Computed values

derived from a search for surface states (r²SCAN) predicts that Ca2SiO4 (Pbam) (remark: a learned potential puts a cut that couldn't be used 0.34 J/m² lower; the crystal distorts in a learned potential) has a fraction of the bulk semilocal band gap retained at the surface of 37 %.
DFT (r2SCAN) predicts that Sc3Se2S2 (Cmmm) has a crystal density of 4.02 g cm⁻³, an energy relative to competing phases of 8 meV per atom, a cohesive energy of 5.38 eV atom⁻¹ and a density of states at the Fermi energy of 0.27 per eV per atom.
r²SCAN, from the Fermi surface gives Zr2AlN MAX phase a ⟨ωp⟩ of 4.11 eV.
r²SCAN+rVV10 predicts that RbRh2Sb2 (I4/mmm) has a V/N of 25.8 Å³/atom.